{"compound": "lone Ru adatom on the Zr-alloyed Mo(110) surface, with Zr in 25% of top-layer sites", "method": "RPBE", "remark": "the same calculation in r2SCAN+rVV10 missed its lab check on metal adatoms; the added element's arrangement is assumed", "adatom adsorption energy, E_ads = E(slab+atom) − E(slab) − E(atom) [eV]": -5.862}
{"compound": "lone Cu adatom on the Ti-alloyed Ru(0001) surface, with Ti in 25% of top-layer sites", "method": "DFT (PBEsol)", "remark": "the same calculation in r2SCAN+rVV10 missed its lab check on metal adatoms; the added element's arrangement is assumed", "adatom adsorption energy, E_ads = E(slab+atom) − E(slab) − E(atom) [eV]": -3.828}
{"compound": "single Ru adatom on 3% biaxially tensile-strained W(110)", "method": "r2SCAN+rVV10", "remark": "this method missed its lab check on metal adatoms", "adatom adsorption energy, E_ads = E(slab+atom) − E(slab) − E(atom) [eV]": -6.751}
{"compound": "a single Ru adatom on Ta(110) with Ti in a quarter of its top layer", "method": "RPBE", "remark": "the same calculation in r2SCAN+rVV10 missed its lab check on metal adatoms; the added element's arrangement is assumed", "adatom adsorption energy, E_ads = E(slab+atom) − E(slab) − E(atom) [eV]": -6.480}
{"compound": "isolated Cu adatom on Cu(100) biaxially compressed by 1.5%", "method": "RPBE", "remark": "the same calculation in r2SCAN+rVV10 missed its lab check on metal adatoms", "adatom adsorption energy, E_ads = E(slab+atom) − E(slab) − E(atom) [eV]": -2.477}
{"compound": "single Ir adatom on a pseudomorphic two-layer Pt film on Ir(111)", "method": "r2SCAN+rVV10", "remark": "this method missed its lab check on metal adatoms; functionals disagree on its spin; the added element's arrangement is assumed", "adatom adsorption energy, E_ads = E(slab+atom) − E(slab) − E(atom) [eV]": -4.444}
{"compound": "single Rh adatom on Rh(111) with 3% in-plane biaxial tension", "method": "DFT (PBEsol)", "remark": "the same calculation in r2SCAN+rVV10 missed its lab check on metal adatoms; functionals disagree on its spin", "adatom adsorption energy, E_ads = E(slab+atom) − E(slab) − E(atom) [eV]": -5.232}
{"compound": "single O adatom on one-layer WSe2", "method": "DFT (PBEsol)", "remark": "not checked against measurements", "adatom adsorption energy, E_ads = E(slab+atom) − E(slab) − E(atom) [eV]": -3.600}
{"compound": "single Mo adatom on diamond(111), with one H on each top C atom", "method": "HSE06+D3(BJ)//r2SCAN+rVV10", "remark": "the same calculation in r2SCAN+rVV10 missed its lab check on metal adatoms; the adatom is metastable, as it's lower once it enters or rearranges the surface; it has partly or wholly broken a bond of the surface", "adatom adsorption energy, E_ads = E(slab+atom) − E(slab) − E(atom) [eV]": -0.401}
{"compound": "single Al_ad on Si(111) with all top-layer Si atoms singly Cl-terminated", "method": "rev-vdW-DF2", "remark": "the same calculation in r2SCAN+rVV10 missed its lab check on metal adatoms", "adatom adsorption energy, E_ads = E(slab+atom) − E(slab) − E(atom) [eV]": -1.700}